Simulation summary

crystal & system & method & remark & ¹⁷O quadrupole coupling constant (C_Q) [MHz] \\
\hline
amorphous InGaZnO4 generated with a cooling rate of 270 K/ps & O atom (bonded to 2 In, 1 Ga and 1 Zn; 2.82 Å from the defect) at interstitial H (charge -1; as H on metal; nearest metals Zn at 1.6 Å, In at 2.1 Å, Ga at 2.3 Å, Ga at 2.9 Å and Ga at 3.0 Å) & HSE06 on r²SCAN geometries & such values missed their lab check; a learned potential made the glass; usually not the lowest form at this charge & 2.69 \\